TASK on r2SCAN geometries predicts that AlN:Si (P6₃mc) with [Si] = 6.7×10²⁰ cm⁻³ (1.39% of Al sites) (periodic array of neutral dopants, undoped r2SCAN lattice, site symmetry m, no SOC) (remark: not checked against measurements; another form is close in energy, and other methods may prefer it) has a proportion of the CBM wavefunction residing on Si of 1.6 % and a minority-minus-majority spin splitting of the conduction band minimum (CBM) of -0.065 eV.